First-principles data

At the r2SCAN meta-GGA level, AgGaTeS in No. 24 shows a net magnetic moment of 0.00 μB per atom.
According to r²SCAN, from the optical spectrum, CrGa2 in No. 15 (wavelength: 633, thickness: 10) has a plasma energy of the free electrons of 3.38 eV.